First-principles data

amorphous oxide of In and Zn in the atomic ratio 5:1, 12 Zn atoms, undefected host, quenched structure no. 3 by r²SCAN (remark: not checked against measurements; a learned potential made the glass) → standard deviation over atoms of the initial-state Zn 1s shift 0.21 eV, lowest initial-state Zn 1s binding-energy shift (relative to their mean) -0.33 eV, highest initial-state Zn 1s binding-energy shift (relative to their mean) 0.49 eV